DFT results

* Ba2LaTaO6 [Pmm2]: DFT-HSE06 calculated E_g 4.42 eV
* orthorhombic ordered InSe0.5S0.5 [Pmn2_1]: HSE06@PBE calculated E_g 1.19 eV
* vacancy-ordered double perovskite Rb2SeBr6: GLLB-SC calculated E_g 3.28 eV
* trigonal InGa2P2As [P3m1], at p = 6 GPa: GW (G0W0@PBE) calculated E_g 1.04 eV
* monoclinic ordered GaP0.5As0.25Sb0.25 [Cm]: HSEsol calculated E_g 0.77 eV
* 3C-germanium carbide, +3.6% [111] uniaxial strain, lateral dimensions fixed: GW (G0W0@PBE) calculated E_g 2.17 eV
* tetragonal ordered Sn0.5Ge0.5O2 [P-42_1m]: DFT-r2SCAN calculated E_g 1.73 eV
* monoclinic Al3As2PO12 [C2]: GLLB-SC calculated E_g 7.27 eV